Computed values

## hexagonal Mo$_3$N$_2$ (P6$_3$/mmc), (20$\bar{2}$5)-oriented surface
r2SCAN results
surface energy: 2.85 J/m²